Simulation summary

Task: estimate the PBEsol result for Mg3Gd (space group Fm-3m) (remark: not the ground state).
Answer: density of states within about 0.4 eV of the Fermi level 1.391 states/eV per atom, spin polarisation near the Fermi level -64.46 % and largest spin moment on one atom 7.073 μB

Task: estimate the r²SCAN+rVV10 result for Ru substituting for Ir in D019 WIr3 (space group P63/mmc) (1 in 18).
Answer: density of states within about 0.4 eV of the Fermi level 0.498 states/eV per atom

Task: estimate the HSE06 result for a neutral Al-on-Ga antisite (4-fold site) in Ba2ZnGa3Al4 (space group P-4m2) (30-atom cell).
Answer: density of states within about 0.4 eV of the Fermi level 0.241 states/eV per atom

Task: estimate the rev-vdW-DF2 result for KOsOCl<sub>4</sub> (space group P-1) (remark: doubtful: it relaxed to a cell whose proportions differ from the given one's by over 8%).
Answer: density of states within about 0.4 eV of the Fermi level 0.582 states/eV per atom, spin polarisation near the Fermi level -20.28 % and largest spin moment on one atom 0.536 μB

Q: What does vdW-DF-C09 give for the Sr-Mg-Au-Ga compound SrMg<sub>2</sub>AuGa (space group I4mm)?
A: The density of states within about 0.4 eV of the Fermi level is 0.577 states/eV per atom.

Task: estimate the rev-vdW-DF2 result for the La-Pd-Zn compound La<sub>2</sub>Pd<sub>3</sub>Zn<sub>6</sub> (space group P31m).
Answer: density of states within about 0.4 eV of the Fermi level 0.498 states/eV per atom

Q: What does HSE12s give for the H<sub>i</sub><sup>0</sup> defect in platinum boride Pt<sub>3</sub>B (space group P222<sub>1</sub>) (supercell size: 32 atoms)?
A: The density of states within about 0.4 eV of the Fermi level is 0.321 states/eV per atom.

Task: estimate the HSE03 result for the Ni<sub>Pt</sub> defect in A15 Nb<sub>3</sub>Pt (space group Pm-3n) (12.5% Ni-doped) (remark: doubtful: the average over energy may be far from the value at the Fermi level itself, and can even change the other way).
Answer: density of states within about 0.4 eV of the Fermi level 0.913 states/eV per atom

Task: estimate the TASK result for the Ir<sub>i</sub><sup>0</sup> defect in Sr-Nb-Ir-Al compound SrNbIr<sub>2</sub>Al (space group I-4m2) (supercell size: 25 atoms).
Answer: density of states within about 0.4 eV of the Fermi level 0.577 states/eV per atom

Task: estimate the r2SCAN result for Pb<sub>2</sub>HgSnTeSe<sub>3</sub> (space group Pm).
Answer: density of states within about 0.4 eV of the Fermi level 0.143 states/eV per atom

Task: estimate the optB88-vdW result for the Ru-Rh-Al compound Ru<sub>2</sub>RhAl<sub>3</sub> (space group P4/mmm).
Answer: density of states within about 0.4 eV of the Fermi level 0.576 states/eV per atom

Task: estimate the PBEsol result for a sheet of ZrSnTe4.
Answer: density of states within about 0.4 eV of the Fermi level 0.429 states/eV per atom

Task: estimate the HISS result for Ag substituting for Au (site 1 of 3) in Sr2MgAu4Ge3 (space group P-4m2) (1 in 16).
Answer: density of states within about 0.4 eV of the Fermi level 0.310 states/eV per atom

Task: estimate the TM result for the Nb-Ni compound NbNi (space group P4/nmm).
Answer: density of states within about 0.4 eV of the Fermi level 0.709 states/eV per atom

Task: estimate the AM05 result for perovskite LaNiO<sub>3</sub> (space group R-3c).
Answer: density of states within about 0.4 eV of the Fermi level 0.452 states/eV per atom, spin polarisation near the Fermi level -10.91 % and largest spin moment on one atom 0.177 μB

Q: What does LDA give for Ir substituting for Pt in WPt2 (space group Immm) (1 in 18)?
A: The density of states within about 0.4 eV of the Fermi level is 0.523 states/eV per atom.

Task: estimate the HSE06 result for the Nb<sub>Co</sub><sup>0</sup> defect (next to 1 Co, 4 Nb and 7 Ru) in Nb-Ru-Co-Ag compound Nb<sub>3</sub>Ru<sub>5</sub>Co<sub>2</sub>Ag<sub>2</sub> (space group Pm) (supercell size: 24 atoms).
Answer: density of states within about 0.4 eV of the Fermi level 0.469 states/eV per atom, spin polarisation near the Fermi level -6.05 %, net spin moment of the cell 5.253 μB and largest spin moment on one atom 1.925 μB

Q: What does LDA give for the Nb<sub>Hf</sub><sup>0</sup> defect (site 1 of 3) in Hf<sub>3</sub>NbC<sub>2</sub>Si<sub>2</sub> (space group P3m1) (supercell size: 32 atoms)?
A: The density of states within about 0.4 eV of the Fermi level is 0.395 states/eV per atom.

Task: estimate the r2SCAN result for the Fe<sub>Mo</sub> defect (next to 7 Mo, 6 Nb and 1 V) in Nb-V-Mo compound NbVMo<sub>3</sub> (space group C2/c) (1/18 substitution).
Answer: density of states within about 0.4 eV of the Fermi level 0.601 states/eV per atom

Q: What does HSE06 give for the Mg<sub>Sn</sub><sup>0</sup> defect in Mg-Sc-Sn compound MgSc<sub>2</sub>Sn (space group P4/mmm) (supercell size: 32 atoms)?
A: The density of states within about 0.4 eV of the Fermi level is 0.728 states/eV per atom.

Q: What does LDA give for W<sub>4</sub>NbMoGe<sub>4</sub>Si<sub>8</sub> (space group Amm2)?
A: The density of states within about 0.4 eV of the Fermi level is 0.244 states/eV per atom.

Q: What does HSE06 give for the Ca-Ru-Ir-Sn compound Ca<sub>2</sub>RuIrSn<sub>4</sub> (space group Pm)?
A: The density of states within about 0.4 eV of the Fermi level is 0.373 states/eV per atom.

Q: What does r2SCAN give for LiNiH3 (space group Pm-3m)?
A: The density of states within about 0.4 eV of the Fermi level is 0.157 states/eV per atom.

Task: estimate the HSE06 result for the Ga<sub>Zn</sub> defect (site 1 of 3) in Mg-La-Zn compound Mg<sub>3</sub>La<sub>2</sub>Zn<sub>3</sub> (space group R3m) (1/12 substitution).
Answer: density of states within about 0.4 eV of the Fermi level 0.358 states/eV per atom